DFT results

With SevenNet-0 (machine-learned potential), we obtain for In substituting for Cd in CdZnSeTe (space group R3m) (1 in 7) a substitution energy of 0.13 eV.